Computed values

According to DFT-PBEsol, CsMgAgO2 [Cmme] has a hole mass (harmonic mean over directions) of 0.634 m_e.
According to MS0, Li2RaSiSe4 [I-42m] has a hole mass (harmonic mean over directions) of 0.894 m_e.
According to DFT (r2SCAN), HgBi2F8 [C2/m] has a hole mass (harmonic mean over directions) of 1.616 m_e.
According to DFT (r2SCAN), Ba6SSe3Te2 [C2/m] has a hole mass (harmonic mean over directions) of 0.522 m_e.
According to GAM, Li2LaInO4 [I-42m] has a hole mass (harmonic mean over directions) of 2.048 m_e, a shear modulus (Hill average) of 29.56 GPa, a Young's modulus (Hill average) of 77.49 GPa, an elastic constant C11 of 181.1 GPa and an elastic constant C12 of 55.81 GPa.
According to r²SCAN+rVV10, Cd2MnI2Cl4 [C2/m] (remark: doubtful) has a hole mass (harmonic mean over directions) of 1.372 m_e.
At the DFT (r2SCAN) level, Sc2InF7 [Cmmm] shows a hole mass (harmonic mean over directions) of 2.997 m_e.
At the DFT (r2SCAN) level, SrCa2As2 [P-3m1] shows a hole mass (harmonic mean over directions) of 0.608 m_e, a shear modulus (Hill average) of 23.16 GPa, a Young's modulus (Hill average) of 58.28 GPa, an elastic constant C11 of 74.16 GPa and an elastic constant C12 of 32.31 GPa.
At the BEEF-vdW level, Rb3K3Hg3Te2Se [Imm2] (remark: doubtful) shows a hole mass (harmonic mean over directions) of 0.829 m_e.
At the r²SCAN+rVV10 level, Mg3BN3 [P4/mmm] (remark: doubtful) shows a hole mass (harmonic mean over directions) of 0.968 m_e.
At the DFT-PBEsol level, Ba2ScVO6 [Fm-3m] (remark: doubtful: two programs disagree under PBEsol) shows a hole mass (harmonic mean over directions) of 1.415 m_e.
At the DFT (LDA) level, CaAl4As4Se [R3m] shows a hole mass (harmonic mean over directions) of 0.300 m_e.